Nb in hcp Ru at the symmetric tilt grain boundary with boundary plane (10-12) and rotation axis [1-210], one solute atom per 0.69 nm² | RPBE (remark: the same calculation in r2SCAN missed its lab check) | minimum segregation energy over all sites, relative to a substitutional site in bulk Ru (negative if bound) -0.53 eV